DFT results

With r2SCAN+U, we obtain for Ba2Fe2GeO7 (space group P21) (element: Fe) a V_zz(Fe) of -7.45 10²¹ V/m² and a Fe quadrupolar asymmetry parameter η_Q of 0.54.